First-principles data

* amorphous B64N29H7 (mass density 3.092 g cm⁻³): r2SCAN+rVV10 (remark: a learned potential made the glass; the glass is under strong stress; this method failed its lab check; its conductivities tend to be low) Allen-Feldman thermal conductivity at 300 K 2.24 W/mK, thermal diffusivity at 300 K 0.863 mm²/s
* amorphous 75Al2O3·25Y2O3: r2SCAN+rVV10 (remark: a learned potential made the glass; this method failed its lab check; its conductivities tend to be low) Allen-Feldman thermal conductivity at 300 K 1.18 W/mK, thermal diffusivity at 300 K 0.481 mm²/s
* amorphous 35.1TiO2·17Ga2O3·24.6GeO2·23.4SiO2: r2SCAN+rVV10 (remark: a learned potential made the glass; this method failed its lab check; its conductivities tend to be low) Allen-Feldman thermal conductivity at 300 K 0.766 W/mK, thermal diffusivity at 300 K 0.354 mm²/s
* amorphous Si0.85Mg0.15O0.74N0.74: r2SCAN+rVV10 (remark: a learned potential made the glass; this method failed its lab check; its conductivities tend to be low) Allen-Feldman thermal conductivity at 300 K 1.16 W/mK, thermal diffusivity at 300 K 0.571 mm²/s
* amorphous 86.4ZrO2·13.6Al2O3: r2SCAN+rVV10 (remark: a learned potential made the glass; this method failed its lab check; its conductivities tend to be low) Allen-Feldman thermal conductivity at 300 K 1.03 W/mK, thermal diffusivity at 300 K 0.412 mm²/s
* amorphous P5Se51S44: r2SCAN+rVV10 (remark: a learned potential made the glass; this method failed its lab check; its conductivities tend to be low) Allen-Feldman thermal conductivity at 300 K 0.127 W/mK, thermal diffusivity at 300 K 0.0977 mm²/s
* amorphous Al0.7Si0.3O0.842N0.538: r2SCAN+rVV10 (remark: a learned potential made the glass; this method failed its lab check; its conductivities tend to be low) Allen-Feldman thermal conductivity at 300 K 1.41 W/mK, thermal diffusivity at 300 K 0.611 mm²/s
* amorphous 56.5Ta2O5·17.6Al2O3·11.1Nb2O5·14.8SiO2: r2SCAN+rVV10 (remark: a learned potential made the glass; this method failed its lab check; its conductivities tend to be low) Allen-Feldman thermal conductivity at 300 K 0.663 W/mK, thermal diffusivity at 300 K 0.310 mm²/s